crystal  space group  system  functional  ionization energy [eV]
BaBr₆Ca₂  P3̄1m, trigonal  (112̄0) facet, 3.7 Å thick layer  r²SCAN  7.04